DFT results

When TaVCu intermetallic (#65) is calculated with PET-OMAD-S (machine-learned potential), the polycrystalline shear modulus in the Voigt-Reuss-Hill approximation is 53.32 GPa, the isotropic Young's modulus in the Voigt–Reuss–Hill (VRH) scheme is 144.9 GPa, the highest zone-center phonon frequency of the computed cell is 270.0 1/cm, the Voigt-Reuss-Hill Poisson ratio ν_VRH is 0.359, the longitudinal wave velocity of the polycrystalline aggregate is 4.560 km/s and the polycrystalline transverse sound velocity is 2.139 km/s. We ran PET-OMAD-S+D3(BJ) (machine-learned potential) on Al4InGaSe6 (aluminum indium gallium selenide) (#8) and found that its polycrystalline shear modulus in the Voigt-Reuss-Hill approximation is 20.69 GPa, its isotropic Young's modulus in the Voigt–Reuss–Hill (VRH) scheme is 52.34 GPa, its highest zone-center phonon frequency of the computed cell is 436.8 1/cm, its ΔE_mix vs. Cm In5GaSe6 and Cm Al5GaSe6 is -3.713 meV per atom and its Voigt-Reuss-Hill Poisson ratio ν_VRH is 0.265. We ran EAM (force field) on Zr3TiPd12 intermetallic (#164) and found that its polycrystalline shear modulus in the Voigt-Reuss-Hill approximation is 29.18 GPa, its isotropic Young's modulus in the Voigt–Reuss–Hill (VRH) scheme is 82.38 GPa, its highest zone-center phonon frequency of the computed cell is 224.5 1/cm, its ΔE_mix vs. P63/mmc TiPd3 and P63/mmc ZrPd3 is -4.669 meV per atom, its Voigt-Reuss-Hill Poisson ratio ν_VRH is 0.412 and its longitudinal wave velocity of the polycrystalline aggregate is 4.434 km/s. When MoRu4Ni3 (Pmm2) is calculated with PET-OMat-S (machine-learned potential), the polycrystalline shear modulus in the Voigt-Reuss-Hill approximation is 97.58 GPa, the isotropic Young's modulus in the Voigt–Reuss–Hill (VRH) scheme is 258.9 GPa, the Voigt-Reuss-Hill Poisson ratio ν_VRH is 0.327, the longitudinal wave velocity of the polycrystalline aggregate is 5.922 km/s, the polycrystalline transverse sound velocity is 3.005 km/s and the Debye temperature (elastic) is 426.6 K. We ran GFN1-xTB (tight binding) on HfTi5N5 (hafnium titanium nitride) (#12) and found that its polycrystalline shear modulus in the Voigt-Reuss-Hill approximation is 97.31 GPa, its isotropic Young's modulus in the Voigt–Reuss–Hill (VRH) scheme is 253.4 GPa and its Voigt-Reuss-Hill Poisson ratio ν_VRH is 0.302. We ran MEAM (force field) on CrMnFeNi5 (Immm) and found that its polycrystalline shear modulus in the Voigt-Reuss-Hill approximation is 67.92 GPa, its isotropic Young's modulus in the Voigt–Reuss–Hill (VRH) scheme is 180.9 GPa, its highest zone-center phonon frequency of the computed cell is 300.4 1/cm, its ΔE_mix vs. I4/mmm CrFe2Ni5 and I4/mmm CrMn2Ni5 is 20.87 meV per atom, its Voigt-Reuss-Hill Poisson ratio ν_VRH is 0.332 and its longitudinal wave velocity of the polycrystalline aggregate is 5.694 km/s. We ran PET-OMat-S (machine-learned potential) on Sc6Bi2Se11S (Pm) and found that its polycrystalline shear modulus in the Voigt-Reuss-Hill approximation is 23.34 GPa, its isotropic Young's modulus in the Voigt–Reuss–Hill (VRH) scheme is 60.97 GPa, its highest zone-center phonon frequency of the computed cell is 281.6 1/cm, its ΔE_mix vs. P21/m Sc3BiS6 and P21/m Sc3BiSe6 is -2.670 meV per atom, its Voigt-Reuss-Hill Poisson ratio ν_VRH is 0.306 and its longitudinal wave velocity of the polycrystalline aggregate is 3.919 km/s. We ran PET-OMAD-S (machine-learned potential) on W2SiGe3 (Amm2) and found that its polycrystalline shear modulus in the Voigt-Reuss-Hill approximation is 91.87 GPa, its isotropic Young's modulus in the Voigt–Reuss–Hill (VRH) scheme is 237.0 GPa, its highest zone-center phonon frequency of the computed cell is 321.1 1/cm, its Voigt-Reuss-Hill Poisson ratio ν_VRH is 0.290, its longitudinal wave velocity of the polycrystalline aggregate is 5.193 km/s and its polycrystalline transverse sound velocity is 2.825 km/s. We ran DFT-PBEsol on SrB2PtO6 (#148) and found that its polycrystalline shear modulus in the Voigt-Reuss-Hill approximation is 46.75 GPa, its isotropic Young's modulus in the Voigt–Reuss–Hill (VRH) scheme is 124.8 GPa, its elastic tensor component C11 is 242.7 GPa and its elastic tensor component C12 is 101.7 GPa. We ran EAM (force field) on CoPt3Ni2 intermetallic (#65) and found that its polycrystalline shear modulus in the Voigt-Reuss-Hill approximation is 59.34 GPa, its isotropic Young's modulus in the Voigt–Reuss–Hill (VRH) scheme is 163.3 GPa, its Voigt-Reuss-Hill Poisson ratio ν_VRH is 0.376, its longitudinal wave velocity of the polycrystalline aggregate is 4.247 km/s, its polycrystalline transverse sound velocity is 1.891 km/s and its Debye temperature (elastic) is 272.3 K. When Rh4As4TeSe3 (#146) is calculated with hybrid DFT (HSE06), the polycrystalline shear modulus in the Voigt-Reuss-Hill approximation is 94.34 GPa, the isotropic Young's modulus in the Voigt–Reuss–Hill (VRH) scheme is 232.8 GPa, the ΔE_mix vs. P213 RhAsTe and P213 RhAsSe is 20.20 meV per atom, the Voigt-Reuss-Hill Poisson ratio ν_VRH is 0.234, the longitudinal wave velocity of the polycrystalline aggregate is 5.723 km/s and the polycrystalline transverse sound velocity is 3.372 km/s. When Ca2C3 (calcium carbide) (#58) is calculated with PET-MAD-S 1.6 (machine-learned potential), the polycrystalline shear modulus in the Voigt-Reuss-Hill approximation is 16.59 GPa, the isotropic Young's modulus in the Voigt–Reuss–Hill (VRH) scheme is 46.14 GPa, the highest zone-center phonon frequency of the computed cell is 1699 1/cm, the Voigt-Reuss-Hill Poisson ratio ν_VRH is 0.391, the longitudinal wave velocity of the polycrystalline aggregate is 6.369 km/s and the polycrystalline transverse sound velocity is 2.698 km/s. We ran PET-OMAD-S+D3(BJ) (machine-learned potential) on ScKRbSbTe4 (#10) and found that its polycrystalline shear modulus in the Voigt-Reuss-Hill approximation is 20.65 GPa, its isotropic Young's modulus in the Voigt–Reuss–Hill (VRH) scheme is 51.67 GPa, its highest zone-center phonon frequency of the computed cell is 213.0 1/cm, its ΔE_mix vs. P2/m K2ScSbTe4 and P2/m Rb2ScSbTe4 is 7.062 meV per atom, its Voigt-Reuss-Hill Poisson ratio ν_VRH is 0.251 and its longitudinal wave velocity of the polycrystalline aggregate is 3.462 km/s. When LiTlCl4 (C2/m) is calculated with MACE-MPA-0+D3(BJ) (machine-learned potential), the polycrystalline shear modulus in the Voigt-Reuss-Hill approximation is 8.65 GPa, the isotropic Young's modulus in the Voigt–Reuss–Hill (VRH) scheme is 21.68 GPa and the Voigt-Reuss-Hill Poisson ratio ν_VRH is 0.253. When SmMoO4 (I41/amd) is calculated with MACE-MPA-0 (machine-learned potential), the polycrystalline shear modulus in the Voigt-Reuss-Hill approximation is 21.55 GPa, the isotropic Young's modulus in the Voigt–Reuss–Hill (VRH) scheme is 60.75 GPa, the elastic tensor component C11 is 122.0 GPa, the elastic tensor component C12 is 104.1 GPa, the elastic tensor component C13 is 81.04 GPa and the elastic tensor component C33 is 269.7 GPa. We ran SevenNet-0 (machine-learned potential) on Zn3HgSTe3 (#38) and found that its polycrystalline shear modulus in the Voigt-Reuss-Hill approximation is 13.81 GPa, its isotropic Young's modulus in the Voigt–Reuss–Hill (VRH) scheme is 37.41 GPa, its Voigt-Reuss-Hill Poisson ratio ν_VRH is 0.354, its longitudinal wave velocity of the polycrystalline aggregate is 3.243 km/s, its polycrystalline transverse sound velocity is 1.541 km/s and its Debye temperature (elastic) is 168.1 K.